DFT results

With spin-polarised G0W0 from HSE06 (with r²SCAN+U's spin-orbit coupling added), we obtain for nickel orthogermanate [Fd-3m, no. 227] (start: HSE06) a HSE06+G0W0 band gap with spin-orbit coupling of 4.78 eV, a conduction band edge spin splitting (HSE06+G0W0 with SOC) of 0.00 eV and a HSE06+G0W0+SOC energy of the lowest empty d level relative to the conduction band minimum of 0.90 eV.